Task: estimate the PET-OMat-S (machine-learned potential) result for NaLiHg2I6 in Cm.
Answer: G_H 4.37 GPa, Young's modulus (Voigt–Reuss–Hill average) 11.24 GPa, max. Γ phonon freq. (computed cell) 188.6 cm-1, formation energy referenced to the C2/m phases of NaHgI3 and LiHgI3 2.834 meV/atom, ν (Hill average) 0.287 and polycrystalline longitudinal sound velocity 1.726 km/s

Q: What does PET-OMat-S (machine-learned potential) give for MgB2GeO6 in No. 148?
A: The G_H is 97.81 GPa, the Young's modulus (Voigt–Reuss–Hill average) is 240.4 GPa, the elastic tensor component C11 is 375.9 GPa, the elastic tensor component C12 is 107.0 GPa, the elastic tensor component C13 is 50.09 GPa and the elastic tensor component C33 is 223.9 GPa.

Task: estimate the PET-OMat-S (machine-learned potential) result for ordered Y2In0.5Ga0.5N3 in No. 10.
Answer: G_H 58.19 GPa, Young's modulus (Voigt–Reuss–Hill average) 155.3 GPa, ν (Hill average) 0.334, polycrystalline longitudinal sound velocity 6.068 km/s, transverse elastic wave velocity in the polycrystal 3.029 km/s and Debye temperature derived from elastic moduli 423.7 K

Q: What does vdW-DF2 give for KGaF3 in No. 2?
A: The G_H is 11.10 GPa, the Young's modulus (Voigt–Reuss–Hill average) is 28.83 GPa, the max. Γ phonon freq. (computed cell) is 547.7 cm-1, the ν (Hill average) is 0.299, the polycrystalline longitudinal sound velocity is 3.581 km/s and the transverse elastic wave velocity in the polycrystal is 1.917 km/s.

Q: What does PET-OMat-S (machine-learned potential) give for Li2ZnSi in F-43m?
A: The G_H is 42.21 GPa, the Young's modulus (Voigt–Reuss–Hill average) is 101.7 GPa, the elastic tensor component C11 is 87.73 GPa, the elastic tensor component C12 is 42.34 GPa, the elastic tensor component C44 is 63.90 GPa and the ν (Hill average) is 0.205.

Task: estimate the PET-MAD-S 1.6 (machine-learned potential) result for ZrNb2 in No. 63.
Answer: G_H 19.06 GPa, Young's modulus (Voigt–Reuss–Hill average) 53.90 GPa, ν (Hill average) 0.414, polycrystalline longitudinal sound velocity 4.104 km/s, transverse elastic wave velocity in the polycrystal 1.572 km/s and Debye temperature derived from elastic moduli 195.9 K

Task: estimate the MACE-MPA-0 (machine-learned potential) result for ScLaRu2Sn2 in No. 99.
Answer: G_H 18.11 GPa, Young's modulus (Voigt–Reuss–Hill average) 49.35 GPa, elastic tensor component C11 119.2 GPa, elastic tensor component C12 51.50 GPa, elastic tensor component C13 37.02 GPa and elastic tensor component C33 71.72 GPa

Task: estimate the PET-OMat-S (machine-learned potential) result for K2CaZnSTe2 in No. 8.
Answer: G_H 8.57 GPa, Young's modulus (Voigt–Reuss–Hill average) 22.13 GPa, ν (Hill average) 0.292, polycrystalline longitudinal sound velocity 3.002 km/s, transverse elastic wave velocity in the polycrystal 1.628 km/s and Debye temperature derived from elastic moduli 166.0 K

Q: What does PET-OMat-S (machine-learned potential) give for SrSnSO6 in No. 149?
A: The G_H is 54.97 GPa, the Young's modulus (Voigt–Reuss–Hill average) is 140.0 GPa, the elastic tensor component C11 is 242.1 GPa, the elastic tensor component C12 is 108.2 GPa, the elastic tensor component C13 is 44.00 GPa and the elastic tensor component C33 is 127.0 GPa.

Q: What does PBEsol+D3(BJ) give for In3Ga3S3TeSe2 in No. 157?
A: The G_H is 19.63 GPa, the Young's modulus (Voigt–Reuss–Hill average) is 49.62 GPa, the max. Γ phonon freq. (computed cell) is 295.5 cm-1, the formation energy referenced to the P3m1 phases of InGaSSe and InGaSTe is 0.233 meV/atom and the ν (Hill average) is 0.264.

Task: estimate the PBEsol result for Ba2ZnO2Br2 in No. 12.
Answer: G_H 17.81 GPa, Young's modulus (Voigt–Reuss–Hill average) 46.27 GPa, max. Γ phonon freq. (computed cell) 681.5 cm-1, ν (Hill average) 0.299, polycrystalline longitudinal sound velocity 3.443 km/s and transverse elastic wave velocity in the polycrystal 1.843 km/s

Task: estimate the revPBE0 result for Ba2SrV2O8 in No. 166.
Answer: G_H 28.88 GPa, Young's modulus (Voigt–Reuss–Hill average) 76.27 GPa, elastic tensor component C11 101.2 GPa, elastic tensor component C12 48.49 GPa, elastic tensor component C13 49.63 GPa and elastic tensor component C33 148.4 GPa